Compound; System; Functional; Remark; 0 K thermochemical limit for the reaction [eV]
the gas-phase dissociative ionization e⁻ + W(NtBu)2(NMe2) → W(NtBu)2 + NMe2⁺ (rearranged) + 2 e⁻; -; B2GP-PLYP-D3(BJ)//ωB97X-D3(BJ); not checked against measurements; 9.74
gas-phase ion-pair formation e⁻ + Co(CO)2(NO)(NCMe) → Co(CO)2(NCMe)⁺ (rearranged) + NO⁻ + e⁻; NCMe: acetonitrile; B2GP-PLYP-D3(BJ)//ωB97X-D3(BJ); not checked against measurements; 7.25
gas-phase dissociative ionization e⁻ + VHEt3 → VHEt2 + C2H5⁺ + 2 e⁻; -; ωB97M-V//ωB97X-D3(BJ); not checked against measurements; 9.72
gas-phase dissociative electron attachment e⁻ + CrCp(NH2) → CrCp + NH2⁻; -; CCSD(T)//ωB97X-D3(BJ); not checked against measurements; 3.23
the gas-phase dissociative electron attachment e⁻ + MgCpPh → MgPh + Cp⁻; -; ωB97M-V//ωB97X-D3(BJ); not checked against measurements; 1.87
gas-phase ion-pair formation e⁻ + SbCl3(SMe2) → SbCl2(SMe2)⁺ + Cl⁻ + e⁻; -; CCSD(T)//ωB97X-D3(BJ); not checked against measurements; 6.22
gas-phase dissociative electron attachment e⁻ + Hf(OMe)4(thf) → Hf(OMe)4⁻ + THF; thf: tetrahydrofuran; r²SCAN-D4//ωB97X-D3(BJ); not checked against measurements; 1.16
dissociative electron ionisation of an isolated WCl₂Br₃ molecule into WClBr₃⁺, atomic chlorine and 2 outgoing electrons; -; CCSD(T)//ωB97X-D3(BJ); "not checked against measurements; some of this molecule's thresholds have a large triples correction"; 10.54
the gas-phase ion-pair formation e⁻ + SiCl(NMe2)3 → SiCl(NMe2)2⁻ + NMe2⁺ (rearranged) + e⁻; -; ωB97M-V//ωB97X-D3(BJ); not checked against measurements; 8.30
gas-phase dissociative electron attachment e⁻ + Nb(SiMe3)Cl4 → NbCl4⁻ + SiMe3; -; PBE0-D3(BJ)//ωB97X-D3(BJ); not checked against measurements; -0.98
gas-phase dissociative ionization e⁻ + Hf(CF3)(NMe2)3 → Hf(CF3)(NMe2)2 + NMe2⁺ (rearranged) + 2 e⁻; -; B2GP-PLYP-D3(BJ)//ωB97X-D3(BJ); not checked against measurements; 10.20
gas-phase dissociative electron attachment e⁻ + Hf(NMe2)3(NSi2H6) → Hf(NMe2)2(NSi2H6) + NMe2⁻; -; ωB97M-V//ωB97X-D3(BJ); not checked against measurements; 3.72
gas-phase dissociative electron attachment e⁻ + WCl5(OSiMe3) → WCl5 + OSiMe3⁻; -; ωB97M-V//ωB97X-D3(BJ); "not checked against measurements; far from the other functionals"; 0.47
gas-phase dissociative electron attachment e⁻ + Nb(O)H(OiPr)2 → NbO(OiPr)2 + H⁻; -; B2GP-PLYP-D3(BJ)//ωB97X-D3(BJ); not checked against measurements; 2.63
gas-phase dissociative electron attachment e⁻ + Sc(NEtMe)2(OH) → Sc(NEtMe)2⁻ + OH; -; ωB97M-V//ωB97X-D3(BJ); not checked against measurements; 4.99
gas-phase dissociative electron attachment e⁻ + YPhCl2 → YPhCl⁻ (rearranged) + Cl; -; CCSD(T)//ωB97X-D3(BJ); not checked against measurements; 3.98